Compound  System  Functional  Remark  Activation barrier (from the adsorbed state) [eV]  Transition-state energy (relative to the separated reactants) [eV]
methylated a-SiO2 slab modeling SiOCH, bearing 2.8 Si-CH3 groups and 1.4 OH groups per nm²  reaction OH* + BuSH → SBu* + H2O (BuSH = butanethiol), 1.45 nm² supercell  rev-vdW-DF2//r²SCAN+rVV10  r2SCAN+rVV10 missed its lab check on barriers; one patch of a glass that a learned potential made; the slab may have a lower form  1.66  0.91
Si(100)-2×1:H, with a single H on every dimer atom  reaction Si-H* + Mo(MeCp)(CO)2(NO) → Si-Mo(CO)2(NO)* + MeCpH (Mo(MeCp)(CO)2(NO) = dicarbonyl(methylcyclopentadienyl)(nitrosyl)molybdenum), 1.18 nm² supercell  HSE06-D3(BJ)//r²SCAN+rVV10  r2SCAN+rVV10 missed its lab check on barriers  2.08  1.38